Calculated properties

compound	symmetry	functional	result
monoclinic CsRbGeTeS2	C2/m, No. 12	r²SCAN+rVV10	b-axis hole mass mh,b 0.66 m_0; mh at 17° to the (100) plane normal 1.8 m_0; hole eff. mass (17° from c) 4.7 m_0
monoclinic cesium bismuth tin sulfide Cs2Bi2SnS6	C2/m, No. 12	r²SCAN+rVV10	b-axis hole mass mh,b 0.49 m_0; hole effective mass mh* at 4° from [100] 0.74 m_0; mh at 4° to the (001) plane normal 8.0 m_0
CaZr(PO4)2	C2/m	DFT-r2SCAN	b-axis hole mass mh,b 1.7 m_0; hole eff. mass (18° from c) 12 m_0
hexagonal barium calcium arsenide BaCaAs2	P-62m, No. 189	r²SCAN+rVV10	in-plane (ab) hole effective mass 0.92 m_0; hole effective mass along the c axis 0.51 m_0
m-Li2ZrO3	-	DFT-r2SCAN	hole effective mass mh* at 7° from [100] 1.8 m_0; mh at 7° to the (001) plane normal 2.5 m_0; b-axis hole mass mh,b 2.7 m_0
rhombohedral lithium uranium zirconium oxide Li2UZrO6	R3, No. 146	DFT-r2SCAN	in-plane (ab) hole effective mass 2.6 m_0; hole effective mass along the c axis 2.6 m_0
Tl2ZrSeS2	P21/m	r²SCAN+rVV10	effective mass of holes at an angle of 20° to [10−1] 0.18 m_0; b-axis hole mass mh,b 0.98 m_0; effective mass of holes at an angle of 3° to [101] 1.0 m_0
triclinic Mn2Si4O11	P-1, No. 2	r²SCAN+U	hole effective mass mh* at 6° from [100] 12 m_0; hole eff. mass (15° from c) 19 m_0
rhombohedral potassium scandium tin sulfide K3Sc3SnS8	R-3m, No. 166	DFT-r2SCAN	in-plane (ab) hole effective mass 0.61 m_0; hole effective mass along the c axis 8.3 m_0
CuIrTaO6	P42nm	DFT-r2SCAN	in-plane (ab) hole effective mass 3.8 m_0; hole effective mass along the c axis 6.8 m_0
triclinic C15H14N4O	P-1, No. 2	r²SCAN+rVV10	hole eff. mass (2° from c) 12 m_0
Sr2LuNbO6 double perovskite	-	DFT-r2SCAN	b-axis hole mass mh,b 2.4 m_0; hole eff. mass (12° from c) 2.4 m_0; mh at 12° to the (100) plane normal 3.4 m_0
trigonal potassium manganese rhodium chloride KMnRhCl6	P312, No. 149	r²SCAN+U+rVV10	in-plane (ab) hole effective mass 8.3 m_0; hole effective mass along the c axis 11 m_0
trigonal strontium aluminum plutonium oxide Sr3Al2PuO9	P-3m1, No. 164	DFT-r2SCAN	in-plane (ab) hole effective mass 3.3 m_0; hole effective mass along the c axis 4.6 m_0
Zn2GeSiAs4	I-4	DFT-r2SCAN	in-plane (ab) hole effective mass 0.38 m_0; hole effective mass along the c axis 0.32 m_0
orthorhombic thallium chromium molybdenum oxide TlCrMo2O8	Pnma, No. 62	r²SCAN+U	mh* along a 20 m_0
orthorhombic HoSeF	Pnma, No. 62	DFT-r2SCAN	b-axis hole mass mh,b 0.27 m_0; hole effective mass along the c axis 1.2 m_0; mh* along a 1.4 m_0
monoclinic rubidium silver indium fluoride RbAgInF6	C2, No. 5	DFT-r2SCAN	hole effective mass mh* at 3° from [100] 5.9 m_0
tetragonal lithium calcium plutonium sulfide Li2CaPuS4	I-4m2, No. 119	DFT-r2SCAN	in-plane (ab) hole effective mass 6.0 m_0; hole effective mass along the c axis 2.7 m_0
orthorhombic lithium silver uranium telluride LiAgUTe3	Cmcm, No. 63	r²SCAN+rVV10	hole effective mass along the c axis 0.93 m_0; mh* along a 6.8 m_0; b-axis hole mass mh,b 20 m_0
C15H20N2O2	C2	r²SCAN+rVV10	hole effective mass mh* at 10° from [100] 16 m_0; b-axis hole mass mh,b 22 m_0
rhombohedral BaGa2As2O7	R32, No. 155	DFT-r2SCAN	in-plane (ab) hole effective mass 11 m_0; hole effective mass along the c axis 2.2 m_0
SrAgZnF6	C2/c	DFT-r2SCAN	mh* along a 15 m_0
monoclinic NiCr(PO4)2	P2_1/m, No. 11	r²SCAN+U	hole effective mass along the c axis 3.2 m_0; mh* along a 5.3 m_0